Simulation summary

| Compound | Space group | Case | Theory | Remark | Result | measured |
|---|---|---|---|---|---|---|
| ordered Zr$_{0.25}$Ti$_{0.75}$O$_2$ | C222, orthorhombic | +2.4% biaxial strain in the (010) plane | PW91 | doubtful | directionally averaged hole effective mass (harmonic mean) 2.190 m₀ | - |
| sarcopside-type Ni$_3$P$_2$O$_8$ | - | - | DFT-PBEsol | doubtful | directionally averaged hole effective mass (harmonic mean) 1.878 m₀ | - |
| Li2H2SeO5 | P21 | -2.4% uniaxial strain along [001], other dimensions held | DFT-PBEsol | doubtful | directionally averaged hole effective mass (harmonic mean) 5.931 m₀ | - |
| In2GaAlO6 | P-6m2 | - | PBE+D3(BJ) | - | directionally averaged hole effective mass (harmonic mean) 1.794 m₀; VRH shear modulus G 76.42 GPa; VRH Young's modulus 199.8 GPa; elastic stiffness c11 261.4 GPa; elastic stiffness c12 136.2 GPa | - |
| B$_2$S$_2$Te | I4$_1$md, tetragonal | - | WC | doubtful | directionally averaged hole effective mass (harmonic mean) 0.835 m₀ | - |
| ordered Ge$_{0.25}$Si$_{0.75}$O$_2$ | P$\bar{4}$, tetragonal | +2% uniaxial strain along [100] | DFT-PBEsol | doubtful | directionally averaged hole effective mass (harmonic mean) 4.610 m₀ | - |
| CsBr | Fm$\bar{3}$m, cubic | on the lattice of CsCl | DFT-r2SCAN | doubtful | directionally averaged hole effective mass (harmonic mean) 1.525 m₀ | - |
| TaScO$_4$ | Cmmm, orthorhombic | - | WC | - | directionally averaged hole effective mass (harmonic mean) 2.015 m₀ | - |
| hexagonal diamond Si | - | +1.5% biaxial strain in the (0001) plane | optB86b-vdW | - | directionally averaged hole effective mass (harmonic mean) 0.260 m₀; elastic strain energy 6.175 meV/atom; mean biaxial stress (tension positive) 3.187 GPa | unstrained Si (phase not stated): hole mass 0.16 m_e (smallest effective mass) |
| PbZrO2Se | P4/mmm | - | DFT-PBEsol | - | directionally averaged hole effective mass (harmonic mean) 0.169 m₀ | - |
| TiZr$_2$HfO$_8$ | Pm, monoclinic | - | DFT-PBEsol | - | directionally averaged hole effective mass (harmonic mean) 2.801 m₀ | - |
| ordered AlTe$_{0.5}$Se$_{0.5}$ | P$\bar{6}$m2, hexagonal | +1.5% shear strain between [11-20] and [0001] | PBE+D3(BJ) | - | directionally averaged hole effective mass (harmonic mean) 0.325 m₀; elastic strain energy 0.176 meV/atom; tangential stress 0.135 GPa | - |